First-principles data

Calculations on ZrSnO4 in Cmmm (with the lattice vectors of GeSnO4) with DFT (PBE) (remark: without LO-TO splitting) yield a highest phonon wavenumber at q = 0 (without LO–TO splitting) of 898 cm^-1. With PET-OMat-S (machine-learned potential), we obtain for ordered Ge1.5Si1.5P4 in P-6 a Hill shear modulus of 23.45 GPa, an E_Hill of 62.16 GPa, a single-crystal elastic constant C11 of 85.90 GPa, a single-crystal elastic constant C12 of 50.31 GPa, a single-crystal elastic constant C13 of 41.19 GPa and a single-crystal elastic constant C33 of 96.52 GPa. Calculations on NbZrTi2O8 in Imm2 with LAK yield a highest spin moment of any atom of 0.363 μ_B. Calculations on ordered Sn0.2Si0.8C in P3m1 with DFT (LDA) yield a lowest zone-center optical phonon frequency (negative if imaginary) of 110.9 cm^-1. With r2SCAN+rVV10, we obtain for Ba2PbGeO6 in P4/mmm (on the lattice of Ba2PbSnO6) a calculated band gap Eg of 0.00 eV. Calculations on Ba2TiSnO6 in P4/mmm (under an applied pressure of 4 GPa) with DFT (PBEsol) yield a volume change of -2.265 %. Calculations on TiMoPt4 in F-43m with EAM (force field) yield a Hill shear modulus of 56.44 GPa, an E_Hill of 154.9 GPa, a single-crystal elastic constant C11 of 269.8 GPa, a single-crystal elastic constant C12 of 167.8 GPa, a single-crystal elastic constant C44 of 60.39 GPa and a ν (Hill average) of 0.372. Calculations on Fe8Co5Pd3 in Cmm2 (biaxially strained by -3% in the (001) plane) with EAM (force field) (remark: doubtful: it relaxed to a cell whose proportions differ from the given one's by over 8%) yield an E_strain of 25.38 meV/atom and an average of the two in-plane principal stresses (tension taken as positive) of -12.15 GPa. With PBE+D3(BJ), we obtain for ScTaSb2Cl2 in P2/m (under an applied pressure of 4 GPa) a density of states within about 0.2 eV of the Fermi energy of 0.496 states/eV per atom. Calculations on B6N3AsP2 in Cm (biaxially strained by +3% in the (001) plane) with GFN1-xTB (tight binding) yield an E_strain of 27.31 meV/atom and an average of the two in-plane principal stresses (tension taken as positive) of 15.20 GPa. With hybrid DFT (HSE06), we obtain for HfGeO4 in Pmmn a calculated band gap Eg of 3.21 eV. With DFT (PBE), we obtain for BaIn4Si3 in P4/mmm (under uniaxial strain of +1.6% in the [100] direction) a c of 9.294 Å, a density of 5.344 g/cc, a mean distance to the closest neighbouring atom of 2.869 Å, a minimum first-shell coordination distance d_min of Ba of 3.577 Å, a distance from barium to the furthest atom in its first coordination sphere of 3.819 Å and an average transverse strain of -0.712 %. Calculations on GaP in Pa-3 with DFT (r2SCAN) (remark: doubtful: it includes the strain energy of another functional's geometry) yield an E_form of -0.33 eV per atom. Measurements on GaP (zincblende, F-43m) find a formation enthalpy of -100.2 kJ/mol (298 K). Calculations on LiFe2ZnAs2 in Pmma (+2% biaxial strain in the (001) plane, other dimensions held) with DFT (LDA) yield a density of states within about 0.4 eV of the Fermi energy of 0.570 states/eV per atom. With r2SCAN+D3(BJ)-ATM, we obtain for MgHfSi2O7 in C2 (biaxially strained by +1.2% in the (010) plane) an E_strain of 2.758 meV/atom and an average of the two in-plane principal stresses (tension taken as positive) of 3.178 GPa. With MACE-MPA-0 (machine-learned potential), we obtain for Sc2LaAlO6 in R3 a bulk modulus B0 of 148 GPa.